First-principles data

crystal	method	remark	result
MoO2I2(ads) → MoOI2(ads) + O(ads) on Si-terminated tetragonal MoSi2(112)	rev-vdW-DF2	the surface itself rearranges	Mo-O bond length in the transition state (breaking bond) 2.72 Å; imaginary frequency of the transition state (magnitude, rigid slab) 77 cm-1; net Bader charge of the adsorbate at the transition state -2.62 e; ΔZPE‡ (forward) 0.00 eV
the reaction Mo(OH)* + H* → Mo* + H2O* on Mo(321)	rev-vdW-DF2	the saddle is only one stage's, and another may be higher; DFT didn't follow the whole path	Mo-O bond length in the transition state (breaking bond) 2.19 Å; O-H bond length in the transition state (forming bond) 1.27 Å; imaginary frequency of the transition state (magnitude, rigid slab) 1293 cm-1; net Bader charge of the adsorbate at the transition state -0.27 e; ΔZPE‡ (forward) -0.10 eV